Computed values

crystal; symmetry; case; functional; 3D migration barrier [eV]; energy of the highest-lying transition state in which the impurity atom moves [eV]
ZnSe; F-43m; S migration by the vacancy mechanism, zinc-blende, on Se's site, paired with a vacancy of Se, charge +2; DFT-HSE06; 1.76; 1.76